compound	space group	case	theory	remark	result	experiment
GeSiW	P4/nmm	-	r²SCAN	-	enthalpy of formation -0.14 eV/atom	-
AsSr (101̄0) surface	P6̄2m	-	r²SCAN	-	surface energy 0.90 J m-2	-
Mo₂N₆Nb₃Sc (112̄0) surface	P6̄	-	r²SCAN	-	surface energy 2.73 J m-2	-
MgTaZn6	Fm-3m	-	r²SCAN	-	volumetric mass density 8.20 g/cm³; decomposition energy (negative if stable) 37 meV per atom; cohesive energy of the solid 2.39 eV/atom; electronic DOS g(EF) 0.14 per eV per atom	-
NdTa26C27	Fm-3m	-	r²SCAN	-	volumetric mass density 14.06 g/cm³; decomposition energy (negative if stable) 38 meV per atom; electronic DOS g(EF) 0.29 per eV per atom	-
InS₃Si	R3̄	-	r2SCAN+rVV10	-	calculated band gap Eg 1.72 eV	-
KN₅Zr₄	R3̄m	-	r2SCAN+rVV10	-	G 103 GPa; Young's modulus 259 GPa	-
OsTa₆	I4/mmm	-	r²SCAN	-	calculated band gap Eg 0.00 eV	-
NaCa6GdF16	P-6m2	gap: HSE06, wavelength: 589, thickness: 500	r²SCAN	-	calculated Kane parameter Ep for the transition across the lowest direct bandgap 0.00 eV	-
Hg(HF₂)F·H₂O	P2₁/m	-	r2SCAN+rVV10	-	K0 37 GPa	-
Cu₁₀Li₁₂Te₁₁	C2	-	r2SCAN+rVV10	-	volumetric mass density 5.69 g/cm³; decomposition energy (negative if stable) 36 meV per atom; cohesive energy of the solid 3.31 eV/atom	-
wurtzite-derived N₃SbZn₂ (100) surface	Cmc2₁	-	r2SCAN+rVV10	-	surface energy 1.42 J m-2	-
CoZn	I4₁/amd	-	r²SCAN	-	enthalpy of formation 0.05 eV/atom	-
Al₇O₁₃PbTl₃	R3c	-	r²SCAN	-	G 23 GPa; Young's modulus 57 GPa	-
AgGa₂NaO₄ (101̄) surface	Pc	-	r²SCAN	-	surface energy 1.15 J m-2	-
ordered PdIn₀.₅Al₀.₅	P4/mmm	-	r²SCAN	-	enthalpy of formation -0.73 eV/atom	-
Mg₂S₄Sn	Fd3̄m	-	r2SCAN+rVV10	-	volumetric mass density 3.34 g/cm³; decomposition energy (negative if stable) 42 meV per atom; cohesive energy of the solid 3.91 eV/atom	Mg2S4Sn (orthorhombic, Pnma): density 3.237 g/cm³ (single crystal, calculated from X-ray cell)
Mg₄Pd₅Sb₄ (112̄0) surface	R3m	-	r²SCAN	on (11−20), nearest to Pd	r2SCAN activation energy for H₂ dissociation from the gas phase 0.13 eV; r2SCAN transition-state energy for H₂ dissociation 0.13 eV; energy of dissociatively adsorbed H₂ with adjacent fragments, using the r²SCAN functional -0.09 eV	-
CsCl-type AsLa (211) surface	-	-	r2SCAN+rVV10	-	surface energy 0.70 J m-2	-
BiMnS₂SbSe₂	P2₁	-	r2SCAN+rVV10	-	volume 24.9 A^3/atom	-
C₃N₆Sc₂ (011̄2) surface	R3̄c	-	G0W0 from r2SCAN, with the vacuum from r2SCAN	-	G0W0 electron affinity 2.52 eV; G0W0 ionization potential of the most stable surface 8.10 eV	-
δ′-SrSiO3	P21/c	N on O's site	the study of a defect (r2SCAN, against HSE06's band edges)	-	E_f(defect) at EF = (EV + EC)/2 for the most favorable chemical potentials 1.24 eV	-
CsNO₃	Pmmn	-	r2SCAN+rVV10	-	volumetric mass density 3.87 g/cm³; decomposition energy (negative if stable) -148 meV per atom; cohesive energy of the solid 3.96 eV/atom	CsNO3 (P31): density 3.66 g/cm³ (298 K)
ordered Mg₀.₅Cd₀.₅Se (112) surface	P4̄m2	-	r²SCAN	-	surface energy 0.45 J m-2	-